{"formula": "Cr5Pb", "sg": "#65", "xc": "DFT (r2SCAN)", "remark": "doubtful: it relaxed to a cell whose proportions differ from the given one's by over 8%; without LO-TO splitting", "highest optical phonon frequency at Γ [cm^-1]": 260}
{"formula": "MgTl2S4", "sg": "R-3m", "case": "on the lattice of MgTl2Se4", "xc": "r2SCAN+D3(BJ)", "remark": "without LO-TO splitting", "highest optical phonon frequency at Γ [cm^-1]": 349}
{"formula": "CdHg2Zn2Te5", "sg": "#160", "xc": "DFT (r2SCAN)", "remark": "without LO-TO splitting", "highest optical phonon frequency at Γ [cm^-1]": 186}
{"formula": "CaMg5Se6", "sg": "#12", "xc": "DFT-PBEsol", "remark": "without LO-TO splitting", "highest optical phonon frequency at Γ [cm^-1]": 314}
{"formula": "Ti2Pt3Ga", "sg": "#123", "xc": "DFT-PBEsol", "remark": "without LO-TO splitting", "highest optical phonon frequency at Γ [cm^-1]": 248}
{"formula": "V2CGe", "sg": "#166", "xc": "SevenNet-0 (machine-learned potential)", "remark": "without LO-TO splitting", "highest optical phonon frequency at Γ [cm^-1]": 499}
{"formula": "SnCo3Ge2", "sg": "P6/mmm", "xc": "HSEsol", "remark": "without LO-TO splitting", "highest optical phonon frequency at Γ [cm^-1]": 349}
{"formula": "AlPO4", "sg": "#216", "case": "in the AlVO4 lattice", "xc": "hybrid DFT (HSE06)", "remark": "without LO-TO splitting", "highest optical phonon frequency at Γ [cm^-1]": 981}
{"formula": "Ba3In2O6", "sg": "I4/mmm", "case": "+1% uniaxial strain along [110]", "xc": "DFT (r2SCAN)", "remark": "without LO-TO splitting", "highest optical phonon frequency at Γ [cm^-1]": 570}
{"formula": "HfMoN", "sg": "P4/nmm", "xc": "hybrid DFT (HSE06)", "remark": "without LO-TO splitting", "highest optical phonon frequency at Γ [cm^-1]": 597}
{"formula": "InGa4PAs4", "sg": "R3m", "xc": "GFN1-xTB (tight binding)", "remark": "without LO-TO splitting", "highest optical phonon frequency at Γ [cm^-1]": 325}
{"formula": "SnGeTiO6", "sg": "P312", "case": "on the lattice of SnGeSiO6", "xc": "SOGGA11", "remark": "without LO-TO splitting", "highest optical phonon frequency at Γ [cm^-1]": 798}
{"formula": "MgZrIrRh", "sg": "#216", "case": "in the MgTiIrRh lattice", "xc": "DFT-PBEsol", "remark": "without LO-TO splitting", "highest optical phonon frequency at Γ [cm^-1]": 357}
{"formula": "La2Pd2Sn", "sg": "#71", "xc": "hybrid DFT (HSE06)", "remark": "without LO-TO splitting", "highest optical phonon frequency at Γ [cm^-1]": 152}
{"formula": "MgInBr2Cl", "sg": "#123", "case": "uniaxial [110] strain of +1%", "xc": "DFT (LDA)", "remark": "without LO-TO splitting", "highest optical phonon frequency at Γ [cm^-1]": 370}
{"formula": "delta-WC", "xc": "hybrid DFT (HSE06)", "remark": "without LO-TO splitting", "highest optical phonon frequency at Γ [cm^-1]": 645}
{"formula": "CsK3AuCl3", "sg": "#221", "case": "+3% biaxial (111) strain at constant perpendicular cell length", "xc": "DFT (r2SCAN)", "remark": "without LO-TO splitting", "highest optical phonon frequency at Γ [cm^-1]": 144}
{"formula": "Pb2SnS3", "sg": "#44", "xc": "DFT-PBEsol", "remark": "without LO-TO splitting", "highest optical phonon frequency at Γ [cm^-1]": 199}
{"formula": "BAl3P3Sb", "sg": "#25", "xc": "SG4", "remark": "without LO-TO splitting", "highest optical phonon frequency at Γ [cm^-1]": 530}
{"formula": "NbV2Zn3", "sg": "C2/m", "xc": "hybrid DFT (HSE06)", "remark": "without LO-TO splitting", "highest optical phonon frequency at Γ [cm^-1]": 283}
{"formula": "SrAuP", "sg": "#194", "xc": "N12", "remark": "without LO-TO splitting", "highest optical phonon frequency at Γ [cm^-1]": 223}
{"formula": "CaMg2H6", "sg": "#123", "case": "+2.4% biaxial (110) strain at constant perpendicular cell length", "xc": "r2SCAN+D3(BJ)-ATM", "remark": "without LO-TO splitting", "highest optical phonon frequency at Γ [cm^-1]": 1654}
{"formula": "Ge2S3Te", "sg": "#31", "xc": "r2SCAN+rVV10", "remark": "without LO-TO splitting", "highest optical phonon frequency at Γ [cm^-1]": 413}
{"formula": "ZnCd3Se2Te2", "sg": "#38", "xc": "DFT (r2SCAN)", "remark": "without LO-TO splitting", "highest optical phonon frequency at Γ [cm^-1]": 175}